First-principles data

a-HfO2–SiO2–La2O3–TiO2 (57.1 mol% HfO2, 25.4 mol% SiO2, 5.8 mol% La2O3, 11.6 mol% TiO2); r²SCAN+rVV10 (remark: a learned potential made the glass; this method failed its lab check; its conductivities tend to be low); Allen–Feldman thermal conductivity κAF at 300 K 0.668 W m-1 K-1; thermal diffusivity κ/(ρc) at 300 K 0.294 mm²/s
amorphous C35Si31H18N16 at 2.638 g/cm³; r²SCAN+rVV10 (remark: a learned potential made the glass; this method failed its lab check; its conductivities tend to be low); Allen–Feldman thermal conductivity κAF at 300 K 1.14 W m-1 K-1; thermal diffusivity κ/(ρc) at 300 K 0.556 mm²/s
amorphous Sb32S68; r²SCAN+rVV10 (remark: a learned potential made the glass; this method failed its lab check; its conductivities tend to be low); Allen–Feldman thermal conductivity κAF at 300 K 0.198 W m-1 K-1; thermal diffusivity κ/(ρc) at 300 K 0.140 mm²/s
a-Ag10Se90; r²SCAN+rVV10 (remark: a learned potential made the glass; this method failed its lab check; its conductivities tend to be low); Allen–Feldman thermal conductivity κAF at 300 K 0.148 W m-1 K-1; thermal diffusivity κ/(ρc) at 300 K 0.105 mm²/s
a-Ge25Si25Te50; r²SCAN+rVV10 (remark: a learned potential made the glass; this method failed its lab check; its conductivities tend to be low); Allen–Feldman thermal conductivity κAF at 300 K 0.148 W m-1 K-1; thermal diffusivity κ/(ρc) at 300 K 0.120 mm²/s
amorphous Sb5Se48Te47; r²SCAN+rVV10 (remark: a learned potential made the glass; this method failed its lab check; its conductivities tend to be low); Allen–Feldman thermal conductivity κAF at 300 K 0.145 W m-1 K-1; thermal diffusivity κ/(ρc) at 300 K 0.120 mm²/s
a-In2O3–GeO2–SiO2 (34.2 mol% In2O3, 34.9 mol% GeO2, 30.9 mol% SiO2); r²SCAN+rVV10 (remark: a learned potential made the glass; this method failed its lab check; its conductivities tend to be low); Allen–Feldman thermal conductivity κAF at 300 K 0.616 W m-1 K-1; thermal diffusivity κ/(ρc) at 300 K 0.276 mm²/s
a-Si48Se52 (at.%); r²SCAN+rVV10 (remark: a learned potential made the glass; this method failed its lab check; its conductivities tend to be low); Allen–Feldman thermal conductivity κAF at 300 K 0.201 W m-1 K-1; thermal diffusivity κ/(ρc) at 300 K 0.156 mm²/s
amorphous Ge40Te37S23; r²SCAN+rVV10 (remark: a learned potential made the glass; this method failed its lab check; its conductivities tend to be low); Allen–Feldman thermal conductivity κAF at 300 K 0.158 W m-1 K-1; thermal diffusivity κ/(ρc) at 300 K 0.119 mm²/s
amorphous Zr54Hf27Ti19 oxide; r²SCAN+rVV10 (remark: a learned potential made the glass; this method failed its lab check; its conductivities tend to be low); Allen–Feldman thermal conductivity κAF at 300 K 0.966 W m-1 K-1; thermal diffusivity κ/(ρc) at 300 K 0.379 mm²/s
a-As5Te58Se37 (at.%); r²SCAN+rVV10 (remark: a learned potential made the glass; this method failed its lab check; its conductivities tend to be low); Allen–Feldman thermal conductivity κAF at 300 K 0.141 W m-1 K-1; thermal diffusivity κ/(ρc) at 300 K 0.118 mm²/s
a-Si0.85Ba0.15O0.7N0.76; r²SCAN+rVV10 (remark: a learned potential made the glass; this method failed its lab check; its conductivities tend to be low); Allen–Feldman thermal conductivity κAF at 300 K 0.812 W m-1 K-1; thermal diffusivity κ/(ρc) at 300 K 0.457 mm²/s
a-Ta2O5–TiO2–La2O3 (38.5 mol% Ta2O5, 46.2 mol% TiO2, 15.4 mol% La2O3); r²SCAN+rVV10 (remark: a learned potential made the glass; this method failed its lab check; its conductivities tend to be low); Allen–Feldman thermal conductivity κAF at 300 K 0.772 W m-1 K-1; thermal diffusivity κ/(ρc) at 300 K 0.328 mm²/s
a-ZrO2–BaO (86 mol% ZrO2, 14 mol% BaO); r²SCAN+rVV10 (remark: a learned potential made the glass; this method failed its lab check; its conductivities tend to be low); Allen–Feldman thermal conductivity κAF at 300 K 0.852 W m-1 K-1; thermal diffusivity κ/(ρc) at 300 K 0.366 mm²/s
a-ZrO2–SrO (81 mol% ZrO2, 19 mol% SrO); r²SCAN+rVV10 (remark: a learned potential made the glass; this method failed its lab check; its conductivities tend to be low); Allen–Feldman thermal conductivity κAF at 300 K 0.897 W m-1 K-1; thermal diffusivity κ/(ρc) at 300 K 0.380 mm²/s
a-Ge28Te62Se10 (at.%); r²SCAN+rVV10 (remark: a learned potential made the glass; this method failed its lab check; its conductivities tend to be low); Allen–Feldman thermal conductivity κAF at 300 K 0.130 W m-1 K-1; thermal diffusivity κ/(ρc) at 300 K 0.110 mm²/s
a-SiO2–CaO–MgO (68 mol% SiO2, 26 mol% CaO, 6 mol% MgO); r²SCAN+rVV10 (remark: a learned potential made the glass; this method failed its lab check; its conductivities tend to be low); Allen–Feldman thermal conductivity κAF at 300 K 0.863 W m-1 K-1; thermal diffusivity κ/(ρc) at 300 K 0.455 mm²/s
a-Ge21Te11Se68 (at.%); r²SCAN+rVV10 (remark: a learned potential made the glass; this method failed its lab check; its conductivities tend to be low); Allen–Feldman thermal conductivity κAF at 300 K 0.135 W m-1 K-1; thermal diffusivity κ/(ρc) at 300 K 0.108 mm²/s
a-Si0.53Mg0.47O0.72N0.54; r²SCAN+rVV10 (remark: a learned potential made the glass; this method failed its lab check; its conductivities tend to be low); Allen–Feldman thermal conductivity κAF at 300 K 1.19 W m-1 K-1; thermal diffusivity κ/(ρc) at 300 K 0.526 mm²/s
a-Sb28Te10Se62 (at.%); r²SCAN+rVV10 (remark: a learned potential made the glass; this method failed its lab check; its conductivities tend to be low); Allen–Feldman thermal conductivity κAF at 300 K 0.162 W m-1 K-1; thermal diffusivity κ/(ρc) at 300 K 0.125 mm²/s
a-SnO2-HfO2 (molar ratio 71:29); r²SCAN+rVV10 (remark: a learned potential made the glass; this method failed its lab check; its conductivities tend to be low); Allen–Feldman thermal conductivity κAF at 300 K 0.810 W m-1 K-1; thermal diffusivity κ/(ρc) at 300 K 0.329 mm²/s
amorphous Si57Ge29Ca14 oxide; r²SCAN+rVV10 (remark: a learned potential made the glass; this method failed its lab check; its conductivities tend to be low); Allen–Feldman thermal conductivity κAF at 300 K 0.727 W m-1 K-1; thermal diffusivity κ/(ρc) at 300 K 0.390 mm²/s
amorphous B61H23N16 at 2.078 g/cm³; r²SCAN+rVV10 (remark: a learned potential made the glass; this method failed its lab check; its conductivities tend to be low); Allen–Feldman thermal conductivity κAF at 300 K 1.20 W m-1 K-1; thermal diffusivity κ/(ρc) at 300 K 0.532 mm²/s
a-C45H22N7Si26 (density 2.226 g/cm³); r²SCAN+rVV10 (remark: a learned potential made the glass; this method failed its lab check; its conductivities tend to be low); Allen–Feldman thermal conductivity κAF at 300 K 0.932 W m-1 K-1; thermal diffusivity κ/(ρc) at 300 K 0.505 mm²/s
a-TiO2–Ta2O5–Nb2O5 (54 mol% TiO2, 24.1 mol% Ta2O5, 21.9 mol% Nb2O5); r²SCAN+rVV10 (remark: a learned potential made the glass; this method failed its lab check; its conductivities tend to be low); Allen–Feldman thermal conductivity κAF at 300 K 0.801 W m-1 K-1; thermal diffusivity κ/(ρc) at 300 K 0.349 mm²/s
amorphous Hf62La30Ta8 oxide; r²SCAN+rVV10 (remark: a learned potential made the glass; this method failed its lab check; its conductivities tend to be low); Allen–Feldman thermal conductivity κAF at 300 K 0.764 W m-1 K-1; thermal diffusivity κ/(ρc) at 300 K 0.325 mm²/s
a-Ta2O5–Nb2O5–Bi2O3–GeO2 (55 mol% Ta2O5, 15.3 mol% Nb2O5, 9.9 mol% Bi2O3, 19.8 mol% GeO2); r²SCAN+rVV10 (remark: a learned potential made the glass; this method failed its lab check; its conductivities tend to be low); Allen–Feldman thermal conductivity κAF at 300 K 0.642 W m-1 K-1; thermal diffusivity κ/(ρc) at 300 K 0.302 mm²/s
a-Ge45S55 (at.%); r²SCAN+rVV10 (remark: a learned potential made the glass; this method failed its lab check; its conductivities tend to be low); Allen–Feldman thermal conductivity κAF at 300 K 0.251 W m-1 K-1; thermal diffusivity κ/(ρc) at 300 K 0.164 mm²/s
a-ZrO2–SiO2–Y2O3 (65.6 mol% ZrO2, 30.2 mol% SiO2, 4.2 mol% Y2O3); r²SCAN+rVV10 (remark: a learned potential made the glass; this method failed its lab check; its conductivities tend to be low); Allen–Feldman thermal conductivity κAF at 300 K 0.858 W m-1 K-1; thermal diffusivity κ/(ρc) at 300 K 0.375 mm²/s
a-SiO2–Na2O (91.3 mol% SiO2, 8.7 mol% Na2O); r²SCAN+rVV10 (remark: a learned potential made the glass; this method failed its lab check; its conductivities tend to be low); Allen–Feldman thermal conductivity κAF at 300 K 0.908 W m-1 K-1; thermal diffusivity κ/(ρc) at 300 K 0.527 mm²/s
amorphous Ge35As17Te48; r²SCAN+rVV10 (remark: a learned potential made the glass; this method failed its lab check; its conductivities tend to be low); Allen–Feldman thermal conductivity κAF at 300 K 0.149 W m-1 K-1; thermal diffusivity κ/(ρc) at 300 K 0.115 mm²/s
a-Si0.66Al0.26Ba0.08O1.01N0.52; r²SCAN+rVV10 (remark: a learned potential made the glass; this method failed its lab check; its conductivities tend to be low); Allen–Feldman thermal conductivity κAF at 300 K 0.952 W m-1 K-1; thermal diffusivity κ/(ρc) at 300 K 0.495 mm²/s